First-principles data

Formula & Case & Theory & Remark & Result \\
\hline
hydroxylated m-HfO$_2$(001) surface at a bridging OH coverage of 7.6 nm⁻² & band of the umbrella of CH3 bonded to Si (3 modes per cell) at the reacting site after the step O-H* + SiMe3(NMe2) → O-SiMe3* + HNMe2, 1.1 nm² cell & GGA-PBEsol & not checked against measurements; the product may have lower forms; rough, from few k-points & absolute IR intensity A per cell (E ∥ surface, both directions summed) 98 km/mol \\
Q³ α-cristobalite SiO$_2$(101) surface (4.9 SiOH nm⁻²) & band of the skeletal bend at Mo bonded to three N and O (mixed with the skeletal bend at C bonded to three C and N; the lower in wavenumber of 2 such; 2 modes per cell) at the reacting site after the step O-H* + Mo(NtBu)2(NMe2)2 → O-Mo(NtBu)2(NMe2)* + HNMe2, 1.6 nm² cell & rev-vdW-DF2 & not checked against measurements; the product may have lower forms; less sure, as it couples to atoms that were held & IR band intensity per simulation cell (electric field along the surface normal) 11 km/mol \\
otherwise H-covered Si(001)-2×1 & band of the antisymmetric C-H stretch of CH3 bonded to Si (2 modes per cell) at the reacting site after the step SiH3CH3(g) → SiH2CH3* + H* (at the two atoms of one dimer (bare Ge and bare Ge)), 2.4 nm² cell & GGA-PBEsol & not checked against measurements; the product may have lower forms; rough, from few k-points & absolute IR intensity A per cell (E ∥ surface, both directions summed) 1.7 km/mol \\
GaN(0001), with NH2 on three in four of the top Ga atoms and NH3 on the rest & band of the N-H stretch of hydrogen-bonded NH2 bonded to Ga (3 modes per cell), 1.0 nm² cell & GGA-PBEsol & not checked against measurements; the slab has an unscreened polarization field; rough, from few k-points & absolute IR intensity A per cell (E ∥ surface, both directions summed) 1300 km/mol \\